Simulation summary

trigonal AmF6LiNi [P-31c, No. 163] | r²SCAN+U shifted to the HSE06 gap | refractive index n (λ → ∞) 1.52 | high-frequency dielectric constant 2.32 | n at 589 nm 1.53 | double refraction at long wavelengths 0.014 | birefringence at a wavelength of 589 nm 0.015 | V_d 71
triclinic C4H5N3O5 [P-1, No. 2] | r²SCAN+rVV10 shifted to the HSE06 gap | refractive index n (λ → ∞) 1.79 | high-frequency dielectric constant 3.19 | n at 589 nm 1.85 | double refraction at long wavelengths 0.562 | birefringence at a wavelength of 589 nm 0.670 | V_d 15
orthorhombic B6Ta2Ti2V [Cmmm, No. 65] | DFT-r2SCAN | EFG tensor eigenvalue V_zz for Ti -1.35 ×10²¹ V/m² | EFG asymmetry (Ti) 0.38 | absolute value of the nuclear quadrupole coupling constant of titanium 8.06 MHz | position of the highest-frequency peak in the titanium NQR spectrum 1.70 MHz | EFG tensor eigenvalue V_zz for Ta -7.92 ×10²¹ V/m² | EFG asymmetry (Ta) 0.50
trigonal CeN3Y2 [P-3m1, No. 164] | DFT-HSE06 | calculated band gap 0.0 eV
rhombohedral Ag3InSc4 [R-3m, No. 166] | DFT-r2SCAN | occupation n_5p per In atom 3.0 | occupied In 5p band centre relative to E_F -2.23 eV
Pt2Cu5Zn [Pbam] | DFT-r2SCAN | electronic DOS at the Fermi energy 0.21 per eV per atom
tetragonal Al4Ga3SiSr2 [P-4m2, No. 115] | DFT-r2SCAN | Sr 4d contribution to N(E_F) in states per eV per Sr atom 0.14 | Ga 4s contribution to N(E_F) in states per eV per Ga atom 0.035 | Ga 4p contribution to N(E_F) in states per eV per Ga atom 0.21 | Al 3p contribution to N(E_F) in states per eV per Al atom 0.12 | Si 3p contribution to N(E_F) in states per eV per Si atom 0.21
triclinic C5H8O3S [P-1, No. 2] | r²SCAN+rVV10 | EFG tensor eigenvalue V_zz for S -2.68 ×10²¹ V/m² | EFG asymmetry (S) 0.33 | absolute value of the nuclear quadrupole coupling constant of sulfur 4.51 MHz | position of the highest-frequency peak in the sulfur NQR spectrum 2.29 MHz